DFT results

Calculations on Cd$_3$MgSe$_2$Te$_2$ (No. 156) with DFT-r2SCAN yield a frequency of the lowest Γ-point optical mode (negative values denote imaginary frequencies) of 26.10 1/cm, a lattice thermal conductivity at room temperature, averaged over x, y and z of 4.832 W/(m K), a phonon thermal conductivity κ$_{ph}$ in the plane normal to c at room temperature of 5.134 W/(m K), a phonon thermal conductivity along the c-axis at room temperature of 4.227 W/(m K) and an isotopically pure lattice thermal conductivity κ$_{pure}$ at room temperature, averaged over x, y and z of 4.919 W/(m K).
Calculations on Li$_2$TlAsBr$_6$ (No. 148) (lattice parameters set to Li$_2$TlSbBr$_6$ values) with PET-OMat-S (machine-learned potential) yield a frequency of the lowest Γ-point optical mode (negative values denote imaginary frequencies) of 14.21 1/cm.
Calculations on Sr$_2$PdAg (No. 160) with DFT-PBEsol yield a frequency of the lowest Γ-point optical mode (negative values denote imaginary frequencies) of 66.54 1/cm.
Calculations on NbB$_4$ (No. 71) with DFT-HSE06 yield a frequency of the lowest Γ-point optical mode (negative values denote imaginary frequencies) of 315.1 1/cm.
Calculations on TeSe$_2$ (No. 5) with DFT (LDA) (remark: doubtful: it relaxed to a cell whose proportions differ from the given one's by over 8%) yield a frequency of the lowest Γ-point optical mode (negative values denote imaginary frequencies) of 83.07 1/cm.
With DFT-HSE06, we obtain for γ''-NbNi$_3$ (No. 139) (-1% uniaxial deformation along [001]) a frequency of the lowest Γ-point optical mode (negative values denote imaginary frequencies) of 188.8 1/cm.
With GFN1-xTB (tight binding), we obtain for TiIr7 (Fm-3m) (+2% biaxial strain in the (001) plane, other dimensions held) a frequency of the lowest Γ-point optical mode (negative values denote imaginary frequencies) of 72.23 1/cm.
With r2SCAN+D3(BJ), we obtain for zinc-blende MgSe (+2.4% biaxial strain parallel to (111), zero out-of-plane strain) a frequency of the lowest Γ-point optical mode (negative values denote imaginary frequencies) of 258.5 1/cm, a relative permittivity ε$_r$ (electronic contribution, averaged over directions) of 4.239, a mean long-wavelength refractive index of 2.059 and a birefringence (n$_e$ − n$_o$) of -0.006. Experimentally, unstrained MgSe (rock salt, Fm-3m) has an electronic permittivity of 5.9 and a refractive index of 2.44 (at 589 nm).
With DFT-r2SCAN, we obtain for GaAl$_3$N$_4$ (No. 156) a frequency of the lowest Γ-point optical mode (negative values denote imaginary frequencies) of 139.1 1/cm, a lattice thermal conductivity at room temperature, averaged over x, y and z of 161.9 W/(m K), a phonon thermal conductivity κ$_{ph}$ in the plane normal to c at room temperature of 199.5 W/(m K), a phonon thermal conductivity along the c-axis at room temperature of 86.80 W/(m K) and an isotopically pure lattice thermal conductivity κ$_{pure}$ at room temperature, averaged over x, y and z of 168.4 W/(m K).
With DFT-r2SCAN, we obtain for La6Pb3O2 (I4/mmm) a frequency of the lowest Γ-point optical mode (negative values denote imaginary frequencies) of 36.93 1/cm.
Calculations on Hg3As2I2 (C2/m) (at 1 GPa) with vdW-DF2 yield a frequency of the lowest Γ-point optical mode (negative values denote imaginary frequencies) of 20.83 1/cm.
Calculations on MgZn$_3$O$_4$ (No. 215) (at 2 gigapascals) with DFT-PBEsol yield a frequency of the lowest Γ-point optical mode (negative values denote imaginary frequencies) of 124.1 1/cm, a lattice thermal conductivity at room temperature, averaged over x, y and z of 33.03 W/(m K) and an isotopically pure lattice thermal conductivity κ$_{pure}$ at room temperature, averaged over x, y and z of 36.34 W/(m K).
Calculations on BaB$_2$HfO$_6$ (No. 148) (+1% uniaxial deformation along [11$\bar{2}$0]) with DFT-r2SCAN yield a frequency of the lowest Γ-point optical mode (negative values denote imaginary frequencies) of 76.19 1/cm.
Calculations on SrAg$_2$P$_2$ (No. 139) with DFT-PBEsol yield a frequency of the lowest Γ-point optical mode (negative values denote imaginary frequencies) of 42.81 1/cm.
With DFT-PBEsol, we obtain for BaLaPt$_2$Bi$_2$ (No. 164) a frequency of the lowest Γ-point optical mode (negative values denote imaginary frequencies) of 29.74 1/cm.
Calculations on MgHgSe$_2$ (No. 122) ([001] axis strained by +2%, remaining dimensions unchanged) with DFT-r2SCAN yield a frequency of the lowest Γ-point optical mode (negative values denote imaginary frequencies) of 29.23 1/cm.